Simulation summary

r²SCAN predicts that an O atom (bonded to 3 In; 2.70 Å from the defect) at interstitial H (charge +1; as a hydroxyl; nearest metals In at 2.6 Å, In at 2.6 Å, Zn at 2.8 Å, In at 2.8 Å and Zn at 3.0 Å) in low-density a-InGaZnO4 model with ρ = 4.75 g·cm⁻³ (remark: not checked against measurements; a learned potential made the glass; without the cell's charged background, about 0.2 eV higher per unit of positive charge; with the core hole its sign may differ) has an initial-state O 1s core-level binding energy shift relative to the O average in the defect-free film of -0.05 eV and an initial-state ΔBE(O 1s) vs. the same atom without the defect of -0.08 eV.

r²SCAN gives a hafnium dopant on a lead site in tetragonal lead(II) titanate a nearest-neighbour Hf–O distance, charge state +2 of 2.15 Å, a hafnium displacement from the lattice site in the +2 charge state of 0.29 Å, a nearest-neighbour Hf–O distance, charge state +1 of 2.16 Å and a hafnium displacement from the lattice site in the +1 charge state of 0.28 Å.

B3LYP-D4/C-PCM predicts that Si-O bond breaking (Ga silicate cluster: Si(OH)3-OGa(OH)2(H2O), attacking species: H2O, solvent: water) (3 additional explicit water molecules, pure water, associative mechanism) (remark: this method missed its lab check; the metal has fewer neighbors than in many solids, so may react far more easily than its film; the metal may hold too few waters; forms with a further bridge, which can be much lower, were left out) has a free energy rise between the two structures that determine the ωB97M-V barrier (25 °C) of 97.5 kJ mol⁻¹.

rev-vdW-DF2 gives the WO(C2H4)Cl3/W(110) adsorption system (remark: a bond is so stretched that an adsorbate may be little more than its pieces; some starts fell apart, so it may be short-lived) a length of the C–C bond in the adsorbed state of 1.52 Å, a longest C-H bond length in the adsorbate of 1.16 Å, a longest W-Cl bond length in the adsorbate of 2.48 Å and a length of the W–O bond in the adsorbed state of 2.15 Å.

r2SCAN+rVV10 predicts that Gd dopant on the Hf site at the 180° (100) domain wall in orthorhombic Pca2_1 HfO2 (defect at (0, 0, 0) of the nonpolar prototype cell, charge state -1, one per 51 Å² of a wall that preserves the tetragonal pattern and polar-layer registry and moves with each O staying in its cation tetrahedron) (remark: not checked against measurements; the fixed cell favours places midway through a step; depends on the cell's width; uncorrected for its images' field, which can attract the wall) has an activation energy of the single wall step that crosses the defect, taken in the easier direction of 0.016 eV, an energy barrier for the domain wall to step through the defect in the harder direction of 0.016 eV, an overall energy barrier for the domain wall to pass the defect, easier direction of 0.407 eV and an overall barrier to wall passage through the defect, higher-barrier direction of 0.413 eV.

r2SCAN+rVV10 gives the reaction Hf(NMe2)4 → C8H23HfN4* + H* (by C-H scission; Hf(NMe2)4 = tetrakis(dimethylamido)hafnium) at a full inhibitor layer of butylphosphonic acid (bound by BuPO3H2 → PC4H10O3* + H*; 3.8 per nm²), less one molecule per cell, on bare TiSi2 (C54) (001) (lateral cell area: 1.57 nm²) (remark: the slab has a lower form) a QTAIM charge of the reacting Ti atom at the transition state of 1.40 e, a QTAIM charge of the reacting Si atom at the transition state of -0.62 e, a QTAIM charge of the reacting C atom at the transition state of 0.61 e and a QTAIM charge of the reacting H atom at the transition state of -0.32 e.

r2SCAN+rVV10 gives a (100)-oriented TiO2/SnO2 superlattice in the rutile structure (1 and 1 cation planes in turn, stress-free, space group Cmm2, the ideal rutile cell's axes) (remark: not checked against measurements) a unit-cell dimension a of 4.678 Å, a b lattice parameter of 4.678 Å, a c of 3.076 Å, a V per formula unit of 33.66 Å³ and a greatest deviation of any interaxial angle from 90° of 0.4 deg.

ωB97M-V//r2SCAN+rVV10 gives the reaction N-H* + Hf(NMe2)4 → N-Hf(NMe2)3* + HNMe2 (Hf(NMe2)4 = tetrakis(dimethylamido)hafnium) at a full inhibitor layer of butanoic acid (bound by nPrCOOH + NH2* → C4H7O2* + NH3; 4.3 per nm²), less one molecule per cell, on a-Si3N4 slab terminated by NH2 (4.3 nm⁻²) and NH (4.3 nm⁻²) (lateral cell area: 1.16 nm²) (remark: not checked against measurements; its edge-sharing tetrahedra may be unusually reactive; one patch of a glass that a learned potential made; the slab has a lower form) an energy change of reaction from isolated reactants to adsorbed products of 0.76 eV.

harmonic transition-state theory on r2SCAN+rVV10//rev-vdW-DF2 predicts that SiHCl* → SiH* + Cl* on the Mo/Si-terminated (110) surface of tetragonal MoSi2 (remark: the same calculation in rev-vdW-DF2 missed its lab check on barriers) has a log10 of the rate constant of the forward reaction in s⁻¹ at 200 °C of 11.1, a log10 of the rate constant of the forward reaction in s⁻¹ at 300 °C of 11.4, a log10 of the rate constant of the forward reaction in s⁻¹ at 400 °C of 11.6 and a log10 of the reverse reaction rate per site in s⁻¹ at unit coverages and 300 °C of 8.5.

RPBE//r2SCAN+rVV10 predicts that the reaction Zn* + Hacac(g) → Zn(acac)* + H* (on O) at a top Zn atom (originally bonded to 3 O) on clean wurtzite ZnO(10-10) surface (lateral cell area of 1.34 nm²) (remark: not checked against measurements) has a reaction energy ΔE for taking up the ligand of -1.08 eV.

r2SCAN ΔSCF on r2SCAN+rVV10 geometries gives a Cl atom (in C2H6ClSi; bonded to Si, and to Ru of the surface) of reacted SiMe2Cl2 (split into C2H6ClSi (on O and Ru) and Cl (on Ru)) on Ru(0001)-(2×2) with 0.25 ML of O in hcp sites (areal coverage of 0.99 per square nanometer) (remark: its lab check passed, but had no case like this; other products may be lower) a Cl 2p3/2 core-level binding energy relative to E_F (calibrated against one experimental peak) of 199.55 eV.

r2SCAN-D4//PBE0-D3(BJ) gives the gas-phase reaction SiH2(NHtBu)2 + NH3 → SiH2(NH2)(NHtBu) + tBuNH2 (remark: not checked against measurements; the barrier from the reactants' complex may be much higher) a one-step activation enthalpy at 298 K relative to the separated reactants of 98.3 kJ mol⁻¹.

PBEsol predicts that wurtzite AlN co-doped with Sr (4.17% of cation sites) and Zr (4.17% of cation sites) (single-domain, fully relaxed Al44Sr2Zr2N48 supercell, one special quasi-random structure) (remark: not checked against measurements) has an e33 of 1.77 C/m2, an e31 of -0.62 C/m2, an e15 of -0.38 C/m2 and a substrate-clamped piezoelectric coefficient (e31,f) of -1.28 C/m2.

ωB97M-V//ωB97X-D3(BJ) predicts that the FeI(CO)2 + I⁻ channel of DEA to gaseous FeI2(CO)2 (remark: not checked against measurements; a ground state's spin is unsure) has a 0 K thermochemical threshold energy of -0.89 eV.

scalar-relativistic ωB97M-V predicts that a single gas-phase pair of neutral Zr and Ba atoms (lowest potential curve found, separated-atom asymptote set to zero) (remark: not checked against measurements) has an interaction energy ΔE_int at 2.4 Å of 0.159 eV and an interaction energy ΔE_int at 2.6 Å of -0.187 eV.

one-shot HSE06 on r2SCAN+rVV10 orbitals and geometries predicts that an unsupported (201) nanosheet comprising 5 cationic layers of antipolar Pbca-Hf0.5Zr0.5O2 (indexed with a = 10.0 Å, b = 5.2 Å, c = 5.1 Å, alternating Hf/Zr layers, no adsorbates) (remark: not checked against measurements; it may have no barrier to the lower form; only metastable; the k-mesh can miss a band edge) has an electron affinity (E_vac − bulk E_C), higher-E_vac face of 2.13 eV and an electron affinity from the bulk CBM at the surface with the lower vacuum level of 1.79 eV.

HSE06 gives interstitial Zn in AlSb [F-43m] (remark: a lower state may be missing; this method missed its lab check) a lowest stable defect charge state of 0.00 e.

r2SCAN+rVV10//rev-vdW-DF2 predicts that an adlayer of SiCl on the Si termination of MnP-type RhSi(011) in the b < a < c setting (simulation cell of 1.58 nm² in the surface plane) (remark: not checked against measurements; at best metastable in rev-vdW-DF2) has a mean formation energy per adsorbate at 11.4 per nm², referenced to SiH4(g), HCl(g) and H2(g) of -1.11 eV.

optB86b-vdW on r2SCAN geometries predicts that a tantalum dopant on a silicon site in cobalt disilicide [Fm-3m, no. 225] (chemical potentials bounded by the elemental phases or spontaneous vacancy formation, competing compounds not considered) (remark: not checked against measurements) has an E_sol(Ta), Co-rich, μ_Ta = E_bulk(Ta) of -0.16 eV and an E_sol(Ta), Si-rich, μ_Ta = E_bulk(Ta) of 0.51 eV.

r2SCAN molecular dynamics gives one impact of a neutral 5 eV Cl atom on pristine Mo(110) (normal impact on a slab at 0 K, aimed 0.1 Å away from the topmost Mo, with a top Mo atom 0.10 Å off the incident axis and another Mo, 2.1 Å deep, 1.47 Å off it, signed depth from the topmost host atom, negative outward) (remark: one trajectory, not a mean) a projectile depth after 1.3 fs of -3.52 Å, a projectile depth after 11.2 fs of -2.89 Å, a projectile depth after 20.5 fs of -2.26 Å, a projectile depth after 31.4 fs of -1.68 Å, a projectile depth after 37.1 fs of -1.71 Å and a projectile depth after 53.1 fs of -2.32 Å.

r2SCAN+rVV10 gives wurtzite GaN doped with 33.3% Y on the cation sites ((0001) film, 0% biaxial strain, Ga32Y16N48 SQS cell, homogeneous polarization switching via the h-BN-like structure) (remark: not checked against measurements) a barrier height for polarization switching of 327.4 meV per formula unit and an energy offset of the reversed-polarization state from the starting state, without dopant migration of 0.2 meV per formula unit.

HSE06 predicts that a platinum dopant on a silicon site in zinc-blende Si0.5Ge0.5 (ordered alloy, total magnetic moment 1 μB for q = -1 and 0 μB for q = -2) (remark: the same atoms are lower as another defect; the spin is unsure; such energies were too low in their lab check) has a vertical photoionisation energy for electron release from charge state -2 of 0.17 eV and a vertical emission energy for radiative capture of a hole by the defect in charge state -2 of 0.92 eV.

LC-ωPBE-D3(BJ)/SMD//B3LYP-D4 predicts that the aqueous cleavage of the Ge-S bond of Ge(OH)3-SGeH3 (a cluster model of sulfur-passivated germanium) by HF (explicit solvation by 3 further H2O, 1 mol dm⁻³ etchant, by an associative mechanism) (remark: this method missed its lab check; the change with temperature is unreliable; a lower path may exist) has a log10 of the Eyring rate constant per bond (s⁻¹) at 80 °C and 1 M etchant of -0.2.

ωB97M-V//ωB97X-D3(BJ) gives the gas-phase dissociative ionization e⁻ + GaMe(SMe) → GaMe⁺ + SMe + 2 e⁻ (remark: not checked against measurements) a 0 K thermochemical threshold energy of 9.55 eV.